First-principles data

crystal & symmetry & theory & result \\
\hline
Na$_2$ZnH$_4$ & Pmn2$_1$, No. 31 & GGA-PBE & net magnetic moment μ 0.00 μB/atom \\
Mo$_2$Mn$_3$Si & P6$_3$/mmc, No. 194 & r²SCAN & computed band-gap energy 0.00 eV \\
FeAl$_2$O$_3$(AsO$_4$) & Cm, No. 8 & r2SCAN+U & formation energy -2.35 eV per atom \\
Ni$_3$Fe$_2$SiO$_8$ & R$\bar{3}$m, No. 166 & r²SCAN & largest local moment 3.53 μ_B; saturation magnetisation μ_0M_s 0.34 T; energy advantage of parallel spin alignment over the best alternative arrangement -194 meV per magnetic atom \\